crystal & symmetry & system & method & remark & result \\
\hline
gaseous SbCl3(NH2Me) & - & - & PBE0-D3(BJ) & - & molecular dipole 6.48 D; HOMO energy, E_HOMO -7.63 eV; calculated frontier orbital energy gap 6.03 eV; zero-point vibrational energy (ZPVE) 184.5 kJ/mol; entropy at 298 K and standard pressure 436 J/(mol K); harmonic frequency of the strongest IR band 954 cm^-1 \\
CH3C(C)CH3* → CH3C(C)CH2* + H* on the Si-terminated TaSi2(10-12) surface & - & - & harmonic transition-state theory on r²SCAN+rVV10//rev-vdW-DF2 & the same calculation in rev-vdW-DF2 missed its lab check on barriers & log10 k_fwd (s⁻¹) at 200 °C 6.9; log10 k_fwd (s⁻¹) at 300 °C 8.1; log10 k_fwd (s⁻¹) at 400 °C 8.9 \\
pair of neutral Ag and Te atoms in vacuum & - & lowest electronic state found, relative to the separate atoms & scalar-relativistic Hartree-Fock & not checked against measurements & interatomic potential at 1.4 Å 49.18 eV; interatomic potential at 1.5 Å 32.04 eV; interatomic potential at 1.6 Å 20.85 eV; interatomic potential at 1.8 Å 8.536 eV; interatomic potential at 2 Å 2.983 eV; interatomic potential at 2.2 Å 0.467 eV \\
amorphous indium-gallium oxide (2:1 In:Ga) & - & O atom (bonded to 2 In and 2 Ga; 2.82 Å from the defect) at an O vacancy holding two H (charge 0; as two H on metals; the missing O was bonded to 3 In and 1 Ga; nearest metals Ga at 1.9 Å, In at 2.2 Å, In at 2.3 Å, In at 2.5 Å and In at 3.4 Å) & HSE06 on r²SCAN geometries & such values missed their lab check; a learned potential made the glass & nuclear quadrupole coupling constant C_Q of ¹⁷O -2.39 MHz \\
rock salt NbC & - & r2SCAN structure & PBEsol + Boltzmann transport with a constant mean free path & not checked against measurements & Δρ⊥/ρ0 (orbital, averaged over three axes, Bλ = 100 T·nm) 0.28 %; Δρ⊥/ρ0 (orbital, averaged over three axes, Bλ = 1000 T·nm) 11 %; longitudinal Lorentz-force magnetoresistance Δρ/ρ0 (three-axis mean, B × mean free path = 100 T nm) 0.096 %; longitudinal Lorentz-force magnetoresistance Δρ/ρ0 (three-axis mean, B × mean free path = 1000 T nm) 3.2 % \\
reaction Mo((CH3)3CN)2(NH)* → Mo((CH3)3CN)2* + NH* on Mo/N-terminated β-Mo2N(001) & - & - & harmonic transition-state theory on optB88-vdW//rev-vdW-DF2 & the same calculation in rev-vdW-DF2 missed its lab check on barriers & log10 k_fwd (s⁻¹) at 200 °C 1.6; log10 k_fwd (s⁻¹) at 300 °C 3.7; log10 k_fwd (s⁻¹) at 400 °C 5.1 \\
bare, unpassivated amorphous InGaZnO4 & - & F atom (in C5HF6O2; bonded to C; one of 6 alike) of reacted hexafluoroacetylacetone (enol) (split into C5HF6O2 (on In and Zn) and H (on O)), coverage 0.86 per nm² & r²SCAN ΔSCF on r²SCAN+rVV10 geometries & its lab check passed, but had no case like this; one small patch, and a learned potential made the glass; other products may be lower & BE(F 1s) relative to E_vac of the surface prior to adsorption (single-line experimental calibration) 693.76 eV \\
product complex of the gas-phase ligand exchange Ni(acac)2 + AlCl3 → Ni(acac)Cl + Al(acac)Cl2 & - & triplet; acac: acetylacetonate & ωB97M-V//ωB97X-D3(BJ) & not checked against measurements; a ground state's spin is unsure & H − H(separated reactants) at 298 K -198.7 kJ/mol \\
gas-phase reaction SiCl(CH3)3 + Si(OOH)(OSiH3)3 → Si(CH3)3(OOSi(OSiH3)3) + HCl & - & second reactant: a molecular model of a hydroperoxide; surface modeled: silica & ωB97X-D3(BJ) & - & Si-O bond length in the first product (bond formed by the reaction) 1.70 Å; Mayer bond order between the newly bonded Si and O atoms in the first product 0.92; Hirshfeld partial charge on Si at the reaction center of the first product 0.44 e; new H–Cl bond length in the second product 1.28 Å; Mayer bond order of the new H-Cl bond in the second product 0.99 \\
pristine tungsten (110) substrate & - & C atom (bonded to H, 2 C and Ru, and to W of the surface) of intact adsorbed RuCp2, coverage 0.88 per nm² & r²SCAN+rVV10 & partly dissociated, with a bond stretched by over 18% & bond distance R(C–H) 1.14 Å; length of the shortest carbon–carbon bond 1.44 Å; longest C–C bond 1.52 Å; bond distance R(C–Ru) 2.35 Å; r(C_ads–W_surf) 2.26 Å; perpendicular height above the outermost heavy atom of the adsorbate-free substrate 2.3 Å \\
SF6 adsorbed on bare Ru(0001) & - & coverage 0.99 per nm², reacted: split into SF3 (on Ru) and 3 × F (on Ru), 3 S-F bonds opened & rev-vdW-DF2 & the same calculation in r2SCAN+rVV10 missed its lab check; other products may be lower & reactive adsorption energy relative to the gas-phase molecule (negative = exothermic) -4.01 eV \\
gas-phase dissociation Sn(OH)(Me-amd)⁻ (rearranged) → Sn(Me-amd) + OH⁻ & - & Me-amd: N,N'-dimethylacetamidinato & ωB97M-V//ωB97X-D3(BJ) & not checked against measurements & dissociation energy D_0 2.45 eV \\
anatase TiO2 & I41/amd & interstitial Al & DD-RSH-CAM & a lower state may be missing; this method missed its lab check & (+3/+2) triple donor level above the valence band 4.46 eV; (+3/+2) triple donor level below the conduction band 0.20 eV \\
4H-SiC:Ga (P63mc, 1.56% of Si sites, [Ga] = 7.6×10²⁰ cm⁻³) & - & periodic array of neutral dopants, site beside 4 C (hexagonal), at the undoped r2SCAN lattice, site symmetry 3m & r2SCAN & not checked against measurements; another form is close in energy, and other methods may prefer it & ⟨dNN⟩ around Ga 1.998 Å; length of the shortest bond to gallium 1.993 Å; longest first-neighbour distance around the gallium atom 2.000 Å; displacement of the Ga atom from its ideal lattice site 0.01 Å; avg. NN bond length of the replaced host atom (undoped) 1.888 Å; average relative lattice constant change expected on relaxing the supercell 0.107 % \\
Co(NO)(PH3)⁻ formation through loss of neutral CO in DEA to gaseous Co(CO)(NO)(PH3) & - & - & ωB97M-V//ωB97X-D3(BJ) & not checked against measurements; unsure, as CCSD(T) disagrees; spin-contaminated & 0 K thermochemical threshold energy 0.76 eV \\
gas-phase dissociation SiCl2(OMe) → SiCl(OMe) + Cl & - & - & r²SCAN-D4//ωB97X-D3(BJ) & not checked against measurements & ΔE_diss(0 K) 3.00 eV \\
AlMe2Cl adsorbed on AlN(10-10), with one OH on each top Al and one H on each top N & - & coverage 1.08 per nm², intact & r²SCAN+rVV10 & the surface is metastable, as it has a lower form & net charge of the adsorbed species by Bader partitioning 0.02 e; change in vacuum level on adsorption 0.78 eV \\
pristine molybdenum (110) substrate & - & F atom (bonded to Si, and to Mo of the surface; one of 3 alike) of intact adsorbed SiF4, coverage 0.89 per nm² & PBEsol ΔSCF on r²SCAN+rVV10 geometries & not checked against measurements; at best metastable, as a reacted form is lower & ΔEB(F 1s) relative to Si-bonded F in SiF4 gas with the surface's pre-adsorption work function added -4.58 eV \\
D023 Al3Zr & No. 139 & D023 structure & RPBE + Boltzmann transport & the same calculation in r2SCAN missed its lab check & ρa(673 K), phonon-limited 22.9 μΩ cm; ρc(673 K), phonon-limited 46.9 μΩ cm; ρph,avg at 673 K (average over directions) 27.6 μΩ cm \\
O interstitial in amorphous Ga-Zn-O (Ga:Zn = 5:1) & - & at a site where it rests at charge 0 as a peroxide ion, with O bonded to Ga at 1.82 Å, and O bonded to Zn at 1.92 Å, Ga at 1.92 Å, Fermi level at the conduction band minimum, against ½O2 & r2SCAN & a learned potential made the glass; not checked against measurements, and a related check on crystals missed; one site in one model & energy required to form the defect in charge state 0 1.25 eV; energy required to form the defect in charge state -2 -1.85 eV \\
In2O3 in the amorphous state & - & O atom (neighbours In at 2.16 Å (which has 5 O), In at 2.20 Å (5 O), In at 2.22 Å (5 O), In at 2.28 Å (6 O); 2.6 Å from the defect) at an O vacancy (charge +2; the missing O was bonded to 3 In; nearest metals In at 2.2 Å, In at 2.6 Å, In at 2.7 Å, In at 3.4 Å and In at 3.7 Å) & r²SCAN with a full core hole & such values missed their lab check; a learned potential made the glass; includes a lasting rearrangement of the glass & O K-edge NEXAFS onset shift referenced to the same atom without the defect -0.49 eV; change in oxygen K-edge X-ray absorption centroid energy from that of the same atom without the defect 0.34 eV \\
O dangling bond (backed by two Hf) with F in place of the O near the interface of amorphous HfO2 on monolayer WSe2 & - & 1.1 Å into the amorphous HfO2 from interface 1 & HSE06+D3(BJ) & one site in one model; not checked against measurements & passivation reaction energy (negative if exothermic) exchanging atoms with F2 molecules and O2 molecules (Fermi level at mid-gap of monolayer WSe2) -1.32 eV \\
a 2-atom Ru cluster on bare Si(100), with buckled dimers (p(2×2)) & - & lowest form found, including any reaction with the surface & r²SCAN+rVV10 & it reacts with the surface, and a lower structure may well be missing & minimum intra-cluster Ru-Ru bond length 2.99 Å; shortest distance to a surface Si atom 2.28 Å; net Hirshfeld spin moment of the cluster 0.0 μB; cluster/support interaction energy with the isolated cluster kept at its adsorbed geometry (positive for attraction) 10.00 eV \\
wurtzite AlN co-doped with Sr (25% of cation sites) and Ti (25% of cation sites) & - & stress-free, one quasi-random Al24Sr12Ti12N48 cell, single domain & HSE06 & not checked against measurements & elastic stiffness coefficient c11 (Voigt notation) 226 GPa; elastic stiffness coefficient c12 (Voigt notation) 119 GPa; elastic stiffness coefficient c13 (Voigt notation) 98 GPa; elastic stiffness coefficient c33 (Voigt notation) 198 GPa; elastic stiffness coefficient c44 (Voigt notation) 71 GPa \\